First-principles data

Ti₆SiC₂F₆ (P3̄1m) | r2SCAN+D3(BJ) (remark: doubtful: the cell and its end members may not have kept one structure) | ΔE_mix vs. P3̄m1 Ti₂CF₂ and P3̄m1 Ti₂SiF₂: 132.6 meV per atom